At the r2SCAN+rVV10 with HSE06 band edges level, a film of ScNi2(111) on CaMg2Bi2(0001) (remark: this method failed a lab check: a barrier's change between two metals on one substrate) shows a p-type Schottky barrier of -0.04 eV.
According to r2SCAN with hybrid band edges, Sr0.8Dy0.2O1.1 on top of GaN (remark: a learned potential made the glass; 4f levels left out; this method missed its lab check) has a valence band offset (VBO, hole barrier) of 0.188 eV.
According to r2SCAN with hybrid band edges, Ba0.6Al0.4O1.2 on top of GaN (remark: a learned potential made the glass; this method missed its lab check) has a valence band offset (VBO, hole barrier) of 0.209 eV.
At the r2SCAN+rVV10 with HSE06 band edges level, P63/mmc NiAs(10-11) on Cmc21 ZrGeTe4(010) (remark: this method failed a lab check: a barrier's change between two metals on one substrate) shows a p-type Schottky barrier of 0.06 eV.
According to r2SCAN+rVV10 with HSE06 band edges, a film of V2AlC(0001) on rhombohedral GeTe(11-20) (remark: this method failed a lab check: a barrier's change between two metals on one substrate) has a p-type Schottky barrier of 0.22 eV.
According to r2SCAN with dielectric-dependent hybrid r2SCAN band edges, SiO2 on top of 3C-SiC(100) (remark: a learned potential made the glass; this method failed its lab check) has a valence band offset (VBO, hole barrier) of 4.45 eV and an internal photoemission barrier of 5.79 eV. When the interface of SiO2 with SiC (3C) is measured, the valence band offset is 2.9 eV (SiC's edge is the higher).
At the r2SCAN with HSE06 band edges level, IrTe2 on ZnSe(001) (remark: this method failed its lab check) shows a p-type Schottky barrier of 0.64 eV.
At the r2SCAN+rVV10 with HSE06 band edges level, a film of Ni3P(110) on rhombohedral GeTe(11-20) (remark: this method failed a lab check: a barrier's change between two metals on one substrate) shows a p-type Schottky barrier of -0.17 eV.
According to r2SCAN+rVV10 with HSE06 band edges, a film of Fe2B(101) on rhombohedral GeTe(11-20) (remark: this method failed a lab check: a barrier's change between two metals on one substrate) has a p-type Schottky barrier of -0.02 eV.
According to r2SCAN with hybrid band edges, amorphous Al1O0.6N0.6 on 4H-SiC (remark: a learned potential made the glass; this method missed its lab check) has a valence band offset (VBO, hole barrier) of 1.412 eV.
According to r2SCAN+rVV10 with HSE06 band edges, a film of Ag(111) on rhombohedral GeTe(11-20) (remark: this method failed a lab check: a barrier's change between two metals on one substrate) has a p-type Schottky barrier of 0.13 eV.
At the r2SCAN with hybrid band edges level, amorphous Nb0.6La0.4O2.1 on GaN (remark: a learned potential made the glass; this method missed its lab check) shows a valence band offset (VBO, hole barrier) of 0.94 eV.